Si<sub>36</sub>N<sub>22</sub>C<sub>28</sub>H<sub>54</sub> model of a-SiCN:H at 39 at% H, reaction Si-N + H2O → Si-OH + H-N of one molecule with one Si-N bond, at one 1.77 Å bond picked for a low transition state, with the attacked Si bonded to 2 N and 2 C, and the leaving N to 1 H and 2 Si at angles of 116° and 118° to the bond, with the molecule beside it, before it reacts by r²SCAN+rVV10 (remark: the glass is a bond-switching model) -> leaving-group distance d(Si–N_lg) at the attacked Si 1.78 Å, distance of the molecule's oxygen atom from the attacked silicon atom 4.12 Å, distance between the O of the molecule and the transferred H 0.97 Å, distance between the leaving N and the transferred H 3.30 Å
hydrogenated amorphous silicon carbonitride (SiCN:H) with 21% H (modelled as Si46N32C26H28), reaction Si-N + NH3 → Si-NH2 + H-N of one molecule with one Si-N bond, at one 1.81 Å bond picked as typical, with the attacked Si bonded to 3 N and 1 C, and the leaving N to 3 Si at angles of 113° and 121° to the bond, with the molecule beside it, before it reacts by r²SCAN+rVV10 (remark: the glass is a bond-switching model) -> leaving-group distance d(Si–N_lg) at the attacked Si 1.81 Å, distance of the molecule's nitrogen atom from the attacked silicon atom 4.99 Å, distance between the N of the molecule and the transferred H 1.01 Å, distance between the leaving N and the transferred H 4.38 Å
H-containing amorphous SiOCN (11 at.% H, simulated as Si<sub>40</sub>O<sub>40</sub>N<sub>18</sub>C<sub>10</sub>H<sub>14</sub>), reaction Si-N + H2O → Si-OH + H-N of one molecule with one Si-N bond, at one 1.73 Å bond picked for a low transition state, with the attacked Si bonded to 2 O, 1 N and 1 C, and the leaving N to 3 Si at angles of 107° and 135° to the bond, at the transition state by r²SCAN+rVV10 (remark: the glass is a bond-switching model; the attacked bond doesn't fully break) -> leaving-group distance d(Si–N_lg) at the attacked Si 1.89 Å, distance of the molecule's oxygen atom from the attacked silicon atom 1.90 Å, distance between the O of the molecule and the transferred H 1.87 Å, distance between the leaving N and the transferred H 1.03 Å